Relaxed structures from a DFT study of Mo on Ir's site at the antiphase boundary on (110) in IrAl (Pm-3m)

They can include metastable forms and reference structures, such as a clean host or a free molecule. Learned potentials proposed many of the starting structures, and made any amorphous part.

A guest at one site (Al66Ir65Mo), relaxed in r2SCAN with forces of up to 0.12 eV/Å left:
132
Lattice="0 8.4674 0 -8.9811 0 0 -1.4968 0.7234 23.4705" pbc="T T T"
Ir -8.977 1.734 0.926
Ir -5.984 1.735 0.925
Ir -2.99 1.735 0.926
Al -7.481 3.852 0.933
Al -4.488 3.852 0.932
Al -1.493 3.852 0.932
Ir -8.977 5.969 0.927
Ir -5.984 5.969 0.927
Ir -2.99 5.969 0.926
Al -7.481 8.085 0.935
Al -4.487 8.085 0.935
Al -1.493 8.085 0.935
Ir -8.978 3.852 3.032
Ir -5.984 3.852 3.031
Ir -2.99 3.852 3.03
Ir -8.977 8.085 3.036
Ir -5.985 8.087 3.035
Ir -2.99 8.084 3.034
Al -7.48 1.734 3.054
Al -4.487 1.733 3.052
Al -1.493 1.733 3.053
Al -7.48 5.968 3.055
Al -4.487 5.969 3.054
Al -1.493 5.969 3.054
Ir -8.978 1.733 5.137
Ir -5.982 1.733 5.137
Ir -2.99 1.726 5.137
Ir -8.977 5.964 5.144
Ir -5.984 5.965 5.142
Ir -2.989 5.966 5.141
Al -7.48 3.847 5.171
Al -4.479 3.846 5.166
Al -1.501 3.845 5.167
Al -7.48 8.083 5.182
Al -4.49 8.08 5.179
Al -1.489 8.081 5.18
Ir -8.988 3.818 7.231
Ir -5.972 3.823 7.23
Ir -2.989 3.828 7.238
Ir -2.99 8.068 7.243
Al -7.477 1.715 7.303
Al -4.482 1.719 7.308
Al -1.496 1.718 7.311
Al -7.481 5.963 7.311
Al -4.481 5.955 7.307
Al -1.497 5.954 7.308
Ir -8.979 8.084 7.255
Ir -5.981 8.081 7.252
Al -7.473 3.859 9.33
Ir -8.998 5.865 9.345
Ir -5.964 5.865 9.343
Ir -6.011 1.636 9.421
Ir -2.989 1.601 9.354
Ir -8.932 1.651 9.429
Ir -2.991 5.82 9.358
Al -4.472 7.988 9.448
Al -1.507 7.99 9.446
Al -4.491 3.763 9.454
Al -1.491 3.766 9.455
Al -7.479 7.988 9.47
Mo -7.49 2.419 11.555
Al -8.947 4.674 11.637
Al -6.016 4.671 11.635
Al -9.06 0.362 11.717
Al -5.904 0.368 11.709
Al -2.991 0.453 11.662
Ir -4.543 2.596 11.735
Ir -1.441 2.596 11.735
Al -2.992 4.645 11.655
Ir -4.473 6.81 11.749
Ir -1.509 6.81 11.748
Ir -7.479 6.832 11.757
Al -8.986 2.475 13.811
Al -5.978 2.475 13.809
Al -2.991 2.474 13.761
Ir -7.481 4.565 13.836
Al -8.974 6.704 13.794
Al -5.988 6.704 13.795
Al -2.992 6.698 13.799
Ir -4.484 4.59 13.853
Ir -1.498 4.59 13.852
Ir -4.473 8.825 13.88
Ir -1.509 8.824 13.881
Ir -7.48 8.86 13.87
Al -8.974 4.579 15.917
Al -5.988 4.58 15.917
Al -2.991 4.579 15.92
Al -8.978 8.812 15.931
Al -5.983 8.812 15.932
Al -2.991 8.813 15.944
Ir -7.481 2.461 15.974
Ir -4.485 2.465 15.964
Ir -1.496 2.464 15.963
Ir -7.481 6.695 15.957
Ir -4.489 6.691 15.963
Ir -1.492 6.691 15.963
Al -8.98 2.459 18.05
Al -5.982 2.459 18.05
Al -8.976 6.691 18.048
Al -5.985 6.691 18.048
Al -2.991 6.689 18.048
Al -2.991 2.46 18.05
Ir -7.481 4.574 18.068
Ir -4.488 4.574 18.069
Ir -1.493 4.574 18.068
Ir -7.481 8.808 18.073
Ir -4.488 8.807 18.073
Ir -1.493 8.807 18.072
Ir -7.481 2.457 20.178
Ir -4.487 2.456 20.178
Ir -1.494 2.456 20.178
Al -8.978 4.574 20.167
Al -5.984 4.574 20.167
Al -2.99 4.574 20.167
Ir -7.481 6.689 20.177
Ir -4.487 6.69 20.178
Ir -1.493 6.69 20.177
Al -8.977 8.807 20.171
Al -5.984 8.807 20.171
Al -2.99 8.807 20.171
Al -8.978 2.458 22.286
Al -5.984 2.458 22.287
Al -2.99 2.457 22.287
Ir -7.481 4.575 22.286
Ir -4.487 4.574 22.286
Ir -1.493 4.574 22.286
Al -8.978 6.691 22.287
Al -5.984 6.691 22.287
Al -2.99 6.691 22.287
Ir -7.481 8.807 22.288
Ir -4.487 8.808 22.288
Ir -1.493 8.808 22.288

A guest at one site (Al66Ir65Mo, net moment 1.9 μB), relaxed in r2SCAN:
132
Lattice="0 8.4674 0 -8.9811 0 0 -1.4968 0.7234 23.4705" pbc="T T T"
Ir -8.978 1.73 0.927
Ir -5.984 1.731 0.928
Ir -2.99 1.73 0.927
Al -7.481 3.846 0.936
Al -4.487 3.846 0.937
Al -1.493 3.846 0.936
Ir -8.978 5.964 0.928
Ir -5.984 5.964 0.929
Ir -2.99 5.964 0.928
Al -7.481 8.08 0.936
Al -4.487 8.08 0.936
Al -1.493 8.08 0.936
Ir -8.978 3.847 3.032
Ir -5.984 3.848 3.033
Ir -2.99 3.847 3.033
Ir -8.978 8.081 3.033
Ir -5.984 8.081 3.033
Ir -2.991 8.081 3.033
Al -7.481 1.73 3.055
Al -4.487 1.729 3.055
Al -1.494 1.729 3.055
Al -7.481 5.963 3.056
Al -4.487 5.963 3.056
Al -1.493 5.963 3.056
Ir -8.979 1.726 5.137
Ir -5.984 1.726 5.137
Ir -2.991 1.726 5.138
Ir -8.978 5.959 5.138
Ir -5.985 5.959 5.139
Ir -2.991 5.959 5.138
Al -7.481 3.842 5.177
Al -4.488 3.842 5.177
Al -1.493 3.842 5.177
Al -7.482 8.075 5.177
Al -4.488 8.074 5.176
Al -1.494 8.075 5.177
Ir -8.978 3.828 7.239
Ir -5.985 3.828 7.239
Ir -2.991 3.829 7.238
Ir -8.979 8.061 7.236
Ir -5.985 8.061 7.236
Ir -2.991 8.061 7.237
Al -7.482 1.715 7.306
Al -4.484 1.715 7.309
Al -1.498 1.715 7.309
Al -7.482 5.95 7.316
Al -4.489 5.949 7.31
Al -1.493 5.949 7.31
Ir -8.98 1.606 9.346
Ir -5.983 1.605 9.345
Ir -2.992 1.597 9.362
Al -7.482 3.765 9.442
Al -4.487 3.758 9.439
Al -1.496 3.758 9.44
Ir -8.986 5.841 9.363
Ir -5.979 5.841 9.363
Ir -2.992 5.835 9.355
Al -7.483 7.987 9.445
Al -4.486 7.989 9.439
Al -1.497 7.99 9.439
Al -9.008 0.492 11.614
Al -5.951 0.491 11.615
Al -8.971 4.692 11.648
Al -5.989 4.692 11.648
Al -2.989 0.458 11.662
Ir -7.48 2.619 11.733
Ir -4.468 2.629 11.722
Ir -1.512 2.63 11.723
Al -2.989 4.71 11.651
Ir -4.496 6.848 11.732
Ir -1.483 6.85 11.731
Ir -7.481 6.866 11.765
Al -8.992 2.492 13.773
Al -5.968 2.493 13.773
Al -2.99 2.469 13.788
Al -9.012 6.684 13.819
Al -5.949 6.684 13.819
Al -2.989 6.727 13.788
Mo -7.479 8.801 13.788
Ir -7.48 4.604 13.859
Ir -4.481 4.599 13.861
Ir -1.498 4.6 13.861
Ir -4.482 8.838 13.858
Ir -1.496 8.839 13.858
Al -8.968 4.574 15.934
Al -5.991 4.574 15.934
Al -2.989 4.573 15.931
Al -8.984 8.799 15.931
Al -5.975 8.799 15.932
Al -2.989 8.81 15.918
Ir -7.479 2.448 15.956
Ir -4.483 2.463 15.965
Ir -1.496 2.463 15.965
Ir -7.479 6.684 15.983
Ir -4.475 6.685 15.977
Ir -1.503 6.685 15.977
Al -8.971 2.453 18.044
Al -5.988 2.453 18.045
Al -2.989 2.451 18.048
Ir -7.48 4.564 18.088
Ir -4.486 4.565 18.078
Ir -1.493 4.565 18.078
Al -8.975 6.682 18.051
Al -5.985 6.681 18.052
Al -2.989 6.684 18.058
Ir -7.48 8.8 18.082
Ir -4.486 8.802 18.073
Ir -1.492 8.802 18.072
Ir -7.48 2.448 20.185
Ir -4.487 2.449 20.181
Ir -1.492 2.449 20.181
Al -8.977 4.566 20.173
Al -5.984 4.566 20.173
Al -2.99 4.566 20.171
Ir -7.48 6.685 20.188
Ir -4.487 6.684 20.183
Ir -1.492 6.684 20.183
Al -8.977 8.801 20.171
Al -5.984 8.801 20.171
Al -2.989 8.802 20.17
Al -8.978 2.451 22.289
Al -5.983 2.451 22.289
Al -2.99 2.452 22.287
Ir -7.48 4.568 22.293
Ir -4.487 4.569 22.29
Ir -1.493 4.569 22.29
Al -8.977 6.686 22.29
Al -5.984 6.686 22.29
Al -2.99 6.685 22.289
Ir -7.48 8.803 22.292
Ir -4.486 8.802 22.29
Ir -1.494 8.802 22.29

A guest at one site (Al66Ir65Mo), relaxed in r2SCAN:
132
Lattice="0 8.4674 0 -8.9811 0 0 -1.4968 0.7234 23.4705" pbc="T T T"
Ir -8.979 1.734 0.93
Ir -5.984 1.735 0.935
Ir -2.989 1.734 0.93
Al -7.481 3.849 0.937
Al -4.487 3.849 0.937
Al -1.493 3.85 0.934
Ir -8.978 5.968 0.931
Ir -5.984 5.968 0.937
Ir -2.99 5.968 0.931
Al -7.481 8.085 0.937
Al -4.487 8.085 0.937
Al -1.493 8.084 0.934
Ir -8.978 3.847 3.036
Ir -5.984 3.848 3.038
Ir -2.99 3.847 3.036
Ir -8.978 8.081 3.035
Ir -5.984 8.082 3.037
Ir -2.99 8.081 3.036
Al -7.481 1.73 3.057
Al -4.487 1.73 3.057
Al -1.493 1.73 3.056
Al -7.481 5.963 3.058
Al -4.487 5.963 3.058
Al -1.493 5.963 3.057
Ir -8.978 1.722 5.14
Ir -5.984 1.722 5.141
Ir -2.991 1.722 5.141
Ir -8.978 5.956 5.14
Ir -5.984 5.956 5.141
Ir -2.99 5.955 5.141
Al -7.481 3.837 5.18
Al -4.487 3.837 5.18
Al -1.493 3.837 5.18
Al -7.481 8.072 5.179
Al -4.486 8.071 5.179
Al -1.494 8.072 5.178
Ir -8.979 3.82 7.239
Ir -5.983 3.82 7.24
Ir -2.99 3.818 7.242
Ir -8.979 8.054 7.239
Ir -5.983 8.054 7.239
Ir -2.99 8.054 7.242
Al -7.481 1.708 7.311
Al -4.486 1.707 7.316
Al -1.495 1.708 7.315
Al -7.481 5.94 7.313
Al -4.485 5.941 7.311
Al -1.495 5.941 7.311
Ir -8.979 1.587 9.358
Ir -5.986 1.586 9.358
Ir -2.99 1.586 9.368
Al -7.482 3.743 9.445
Ir -8.982 5.814 9.356
Ir -5.978 5.812 9.356
Ir -2.991 5.814 9.36
Al -7.482 7.977 9.432
Al -4.488 7.976 9.445
Al -1.493 7.976 9.446
Al -4.488 3.737 9.454
Al -1.493 3.738 9.454
Al -8.971 0.445 11.652
Al -5.989 0.444 11.653
Al -2.989 0.447 11.659
Ir -7.479 2.601 11.717
Ir -4.488 2.599 11.746
Ir -1.491 2.6 11.745
Al -8.977 4.68 11.655
Al -5.983 4.68 11.656
Al -2.989 4.68 11.657
Ir -7.481 6.82 11.683
Ir -4.488 6.834 11.722
Ir -1.492 6.835 11.723
Al -8.963 2.48 13.802
Al -5.997 2.48 13.801
Al -2.99 2.483 13.808
Ir -7.481 4.638 13.81
Ir -4.483 4.614 13.847
Ir -1.497 4.615 13.847
Al -8.969 6.718 13.774
Al -5.993 6.717 13.773
Al -2.99 6.717 13.787
Ir -7.481 8.802 13.807
Ir -4.482 8.828 13.846
Ir -1.498 8.828 13.846
Mo -7.48 2.47 15.939
Al -8.961 4.574 15.925
Al -5.999 4.575 15.924
Al -2.99 4.581 15.926
Al -8.962 8.836 15.922
Al -6 8.836 15.921
Al -2.99 8.828 15.926
Ir -4.463 2.469 15.957
Ir -1.517 2.469 15.956
Ir -7.481 6.703 15.952
Ir -4.494 6.703 15.956
Ir -1.486 6.703 15.957
Al -8.96 2.464 18.027
Al -6.002 2.464 18.026
Al -2.99 2.462 18.034
Al -2.99 6.696 18.043
Ir -7.48 4.614 18.11
Ir -4.482 4.586 18.077
Ir -1.498 4.587 18.077
Al -8.969 6.697 18.055
Al -5.992 6.697 18.055
Ir -7.48 8.779 18.106
Ir -4.482 8.803 18.077
Ir -1.498 8.803 18.078
Ir -7.48 2.459 20.198
Ir -4.491 2.459 20.174
Ir -1.489 2.459 20.174
Al -8.973 4.58 20.168
Al -5.988 4.58 20.168
Al -2.99 4.575 20.164
Ir -7.481 6.695 20.222
Ir -4.484 6.693 20.19
Ir -1.496 6.693 20.19
Al -8.973 8.807 20.168
Al -5.988 8.807 20.168
Al -2.99 8.811 20.164
Al -8.977 2.458 22.286
Al -5.984 2.458 22.287
Al -2.99 2.458 22.278
Ir -7.48 4.572 22.305
Ir -4.486 4.574 22.293
Ir -1.494 4.574 22.293
Al -8.978 6.692 22.292
Al -5.983 6.692 22.292
Al -2.99 6.692 22.287
Ir -7.481 8.813 22.306
Ir -4.486 8.811 22.293
Ir -1.494 8.811 22.293

A guest at one site (Al66Ir65Mo), relaxed in r2SCAN:
132
Lattice="0 8.4674 0 -8.9811 0 0 -1.4968 0.7234 23.4705" pbc="T T T"
Ir -8.973 1.734 0.924
Ir -5.984 1.734 0.949
Ir -2.994 1.734 0.924
Al -1.493 3.848 0.93
Al -7.476 3.853 0.934
Al -4.492 3.853 0.934
Ir -8.981 5.968 0.942
Ir -2.986 5.968 0.942
Al -7.476 8.08 0.935
Al -4.492 8.08 0.935
Al -1.493 8.085 0.929
Ir -5.984 5.967 0.977
Al -1.494 1.73 3.047
Ir -8.978 3.846 3.041
Ir -2.99 3.846 3.041
Ir -8.979 8.083 3.041
Ir -2.99 8.083 3.041
Al -7.481 1.729 3.055
Al -4.488 1.729 3.055
Ir -5.984 3.844 3.055
Al -7.481 5.963 3.061
Al -4.488 5.963 3.061
Al -1.494 5.963 3.056
Ir -5.984 8.086 3.055
Ir -8.98 1.722 5.145
Ir -2.99 1.722 5.146
Ir -8.979 5.956 5.147
Ir -2.991 5.956 5.147
Ir -5.985 1.723 5.152
Al -7.481 3.836 5.181
Al -4.488 3.836 5.181
Al -1.494 3.837 5.178
Ir -5.985 5.956 5.153
Al -7.481 8.073 5.181
Al -4.488 8.073 5.18
Al -1.494 8.072 5.178
Ir -8.979 3.82 7.246
Ir -5.985 3.821 7.249
Ir -2.991 3.82 7.246
Ir -8.979 8.054 7.245
Ir -5.985 8.054 7.248
Ir -2.991 8.054 7.246
Al -7.481 1.708 7.314
Al -4.487 1.708 7.313
Al -1.494 1.708 7.313
Al -7.481 5.941 7.316
Al -4.487 5.941 7.316
Al -1.494 5.941 7.315
Ir -8.979 1.586 9.364
Ir -5.982 1.585 9.365
Ir -2.991 1.585 9.365
Al -7.482 3.742 9.446
Al -4.488 3.741 9.448
Al -1.495 3.742 9.448
Ir -8.978 5.82 9.365
Ir -5.984 5.819 9.367
Ir -2.99 5.819 9.367
Al -7.482 7.977 9.446
Al -4.488 7.975 9.448
Al -1.495 7.976 9.448
Al -8.977 0.449 11.654
Al -5.982 0.448 11.654
Al -2.989 0.448 11.656
Ir -7.48 2.599 11.726
Ir -4.485 2.601 11.734
Ir -1.494 2.602 11.733
Al -8.976 4.68 11.654
Al -5.982 4.679 11.655
Al -2.989 4.681 11.657
Ir -7.481 6.836 11.725
Ir -4.486 6.836 11.733
Ir -1.493 6.837 11.733
Al -8.977 2.482 13.788
Al -5.983 2.482 13.788
Al -2.989 2.482 13.797
Ir -7.479 4.598 13.835
Al -8.976 6.716 13.784
Al -5.984 6.716 13.783
Al -2.989 6.716 13.789
Ir -7.48 8.841 13.837
Ir -4.485 4.602 13.851
Ir -1.493 4.602 13.851
Ir -4.485 8.839 13.851
Ir -1.493 8.84 13.851
Ir -7.48 2.469 15.935
Al -8.972 4.59 15.921
Al -5.988 4.591 15.922
Al -2.989 4.585 15.928
Ir -7.48 6.702 15.907
Ir -4.483 6.702 15.943
Ir -1.496 6.702 15.943
Al -8.971 8.817 15.923
Al -5.989 8.817 15.923
Al -2.989 8.823 15.927
Ir -4.491 2.468 15.962
Ir -1.487 2.468 15.962
Ir -7.481 4.614 18.015
Al -8.967 6.696 18.034
Al -5.993 6.696 18.034
Al -2.99 6.695 18.049
Ir -7.481 8.774 18.016
Al -8.956 2.461 18.072
Al -6.004 2.461 18.072
Al -2.99 2.462 18.063
Ir -4.483 4.587 18.054
Ir -1.497 4.587 18.054
Ir -4.482 8.8 18.054
Ir -1.498 8.8 18.054
Mo -7.481 2.459 20.175
Ir -4.457 2.457 20.174
Ir -1.523 2.458 20.174
Al -8.956 4.553 20.166
Al -6.004 4.553 20.166
Al -2.99 4.568 20.167
Ir -7.481 6.691 20.174
Ir -4.496 6.691 20.175
Ir -1.484 6.692 20.175
Al -8.956 8.832 20.166
Al -6.005 8.832 20.165
Al -2.99 8.816 20.167
Al -8.958 2.458 22.261
Al -6.004 2.458 22.26
Al -2.99 2.458 22.269
Ir -7.48 4.614 22.335
Ir -4.482 4.585 22.298
Ir -1.498 4.585 22.298
Al -8.968 6.692 22.295
Al -5.993 6.692 22.295
Al -2.99 6.691 22.281
Ir -7.48 8.771 22.336
Ir -4.482 8.798 22.298
Ir -1.497 8.798 22.298

A guest at one site (Al66Ir65Mo), relaxed in r2SCAN:
132
Lattice="0 8.4674 0 -8.9811 0 0 -1.4968 0.7234 23.4705" pbc="T T T"
Ir -8.982 1.744 0.939
Ir -2.985 1.744 0.939
Al -7.471 3.85 0.945
Al -4.496 3.85 0.945
Al -1.493 3.85 0.931
Ir -8.982 5.957 0.938
Ir -2.986 5.957 0.938
Al -7.46 8.084 0.909
Al -4.509 8.084 0.908
Al -1.493 8.083 0.918
Ir -5.983 1.772 0.976
Ir -5.983 5.929 0.977
Ir -8.974 8.081 3.031
Ir -2.995 8.081 3.031
Al -7.476 1.733 3.056
Al -4.492 1.733 3.056
Al -1.494 1.728 3.051
Ir -8.981 3.848 3.05
Ir -5.984 3.847 3.086
Ir -2.987 3.848 3.05
Al -7.476 5.96 3.056
Al -4.493 5.96 3.057
Al -1.494 5.965 3.051
Ir -5.984 8.082 3.057
Ir -8.979 1.72 5.149
Ir -2.991 1.72 5.149
Ir -8.979 5.958 5.149
Ir -2.99 5.958 5.149
Ir -5.985 1.718 5.163
Al -7.481 3.838 5.184
Al -4.488 3.838 5.184
Al -1.494 3.838 5.178
Ir -5.985 5.961 5.164
Al -7.481 8.071 5.178
Al -4.489 8.071 5.178
Al -1.494 8.072 5.169
Ir -8.979 3.82 7.249
Ir -2.991 3.82 7.249
Ir -8.981 8.054 7.247
Ir -2.99 8.054 7.248
Al -7.481 1.707 7.316
Al -4.488 1.707 7.316
Al -1.494 1.707 7.313
Ir -5.985 3.82 7.256
Al -7.481 5.943 7.315
Al -4.488 5.943 7.315
Al -1.494 5.942 7.312
Ir -5.985 8.055 7.255
Ir -8.979 1.588 9.367
Ir -5.983 1.588 9.371
Ir -2.99 1.586 9.367
Al -7.482 3.743 9.447
Al -4.488 3.742 9.448
Al -1.495 3.742 9.447
Ir -8.979 5.821 9.366
Ir -5.984 5.821 9.369
Ir -2.991 5.82 9.367
Al -7.482 7.977 9.446
Al -4.488 7.976 9.447
Al -1.495 7.976 9.447
Al -8.976 0.448 11.655
Al -5.982 0.447 11.656
Al -2.989 0.448 11.655
Ir -7.48 2.604 11.733
Ir -4.485 2.603 11.735
Ir -1.493 2.604 11.735
Al -8.976 4.682 11.653
Al -5.982 4.681 11.654
Al -2.988 4.682 11.655
Ir -7.481 6.836 11.73
Ir -4.486 6.836 11.734
Ir -1.493 6.838 11.734
Al -8.977 2.481 13.787
Al -5.983 2.481 13.787
Al -2.989 2.482 13.79
Ir -7.48 4.604 13.846
Al -8.977 6.718 13.786
Al -5.983 6.718 13.785
Al -2.989 6.717 13.789
Ir -7.479 8.836 13.847
Ir -4.485 4.604 13.853
Ir -1.493 4.604 13.852
Ir -4.484 8.837 13.854
Ir -1.493 8.838 13.854
Ir -7.479 2.464 15.938
Al -8.976 4.587 15.918
Al -5.984 4.587 15.918
Al -2.989 4.587 15.923
Ir -7.479 6.707 15.938
Al -8.976 8.821 15.923
Al -5.983 8.821 15.923
Al -2.989 8.82 15.932
Ir -4.485 2.466 15.953
Ir -1.493 2.466 15.953
Ir -4.485 6.704 15.953
Ir -1.492 6.704 15.952
Al -8.972 2.465 18.045
Al -5.989 2.465 18.045
Ir -7.48 4.577 18.016
Al -8.972 6.691 18.046
Al -5.989 6.692 18.046
Ir -7.48 8.81 18.044
Al -2.99 2.459 18.051
Ir -4.483 4.577 18.051
Ir -1.497 4.576 18.051
Al -2.99 6.697 18.051
Ir -4.491 8.81 18.07
Ir -1.488 8.81 18.07
Ir -7.481 2.495 20.124
Ir -7.481 6.652 20.126
Ir -4.483 2.467 20.163
Ir -1.498 2.467 20.163
Al -8.968 4.575 20.157
Al -5.993 4.575 20.157
Al -2.99 4.574 20.171
Ir -4.482 6.68 20.163
Ir -1.498 6.68 20.163
Al -8.956 8.808 20.193
Al -6.005 8.808 20.193
Al -2.99 8.808 20.184
Al -8.955 2.434 22.287
Al -6.006 2.434 22.286
Al -2.99 2.45 22.286
Ir -7.481 4.574 22.286
Ir -4.496 4.574 22.286
Ir -1.484 4.574 22.286
Al -8.956 6.714 22.286
Al -6.006 6.714 22.286
Al -2.99 6.698 22.286
Mo -7.481 8.808 22.286
Ir -4.457 8.807 22.286
Ir -1.523 8.808 22.286
